Computed values

With r²SCAN+rVV10 with HSE06 band edges, we obtain for Cu2O(110) on top of Sc2S3(001) a barrier height for holes going from Cu2O to Sc2S3 of 0.588 eV and a barrier height for electrons going from Sc2S3 to Cu2O of 0.608 eV.
With r²SCAN+rVV10, we obtain for a LaZn(110)/CaF2(110) stack (remark: this method failed a lab check: work of separation) a separation work of 1.16 J/m^2.
Calculations on a Co2AlSi2(01-11)/PbO(100) stack with r²SCAN+rVV10 (remark: this method failed a lab check: work of separation) yield a separation work of 0.486 J/m^2.
With HSE06 with r²SCAN's spin-orbit shift, we obtain for WTeS on Cu2WS4 a calculated Eg(Cu2WS4) of 2.48 eV and a calculated Eg(WTeS) of 1.65 eV.
With r²SCAN+rVV10 with HSE06 band edges, we obtain for CeO2(111) on top of CaMg2As2(0001) a barrier height for holes going from CeO2 to CaMg2As2 of -2.86 eV and a barrier height for electrons going from CaMg2As2 to CeO2 of -1.22 eV.
Calculations on cubic CdS(110) on top of Ho2O3(110) with r²SCAN+rVV10 with HSE06 band edges (remark: 4f levels left out) yield a barrier height for holes going from CdS to Ho2O3 of 0.866 eV and a barrier height for electrons going from Ho2O3 to CdS of -2.56 eV.
Calculations on InAs/In0.75Ga0.25As0.875Sb0.125 on InAs(001) with HSE06+SOC yield a barrier height for electrons going from InAs to In0.75Ga0.25As0.875Sb0.125 of 0.0316 eV, a barrier height for holes going from InAs to In0.75Ga0.25As0.875Sb0.125 of -0.171 eV, a calculated Eg(InAs) of 0.300 eV and a calculated Eg(In0.75Ga0.25As0.875Sb0.125) of 0.160 eV.
Calculations on a Rh(110)/BeSiN2(010) stack with r²SCAN+rVV10 yield a shortest nearest-neighbour distance across the interface of 2.04 angstrom and an interfacial dipole of -0.500 eV.
Calculations on Mg2CdSe3 [Cc, no. 9] with DFT-HSE06 yield an electron complexity factor (HSE06) of 1, a me* (HSE06, lightest direction) of 0.19 m0, an effective mass m* of electrons along the axis of largest mass from the HSE06 hybrid functional of 0.20 m0, a smallest HSE06-calculated vertical energy difference between the electron band and the next band near the CB edge of 1.47 eV, an assured electron Fermi-surface complexity factor Nv*K* at the HSE06 level of 1 and an assured m*_DOS,e (HSE06) of 0.19 m0.
With r²SCAN+rVV10 with HSE06 band edges, we obtain for R-3m RbDyS2(11-20) on R-3m GeSb2Te4(0001) (remark: 4f levels left out) a barrier height for holes going from RbDyS2 to GeSb2Te4 of -1.02 eV and a barrier height for electrons going from GeSb2Te4 to RbDyS2 of 1.89 eV.
With HSE06+SOC, we obtain for GaSb/In0.3125Al0.375Ga0.3125As0.6875Sb0.3125, strained to GaSb (001) a barrier height for holes going from GaSb to In0.3125Al0.375Ga0.3125As0.6875Sb0.3125 of 0.398 eV and a calculated Eg(GaSb) of 0.589 eV.
Calculations on FeNi4Zn3 [P4/mmm, no. 123] with DFT-r2SCAN yield a B0 of 165 GPa.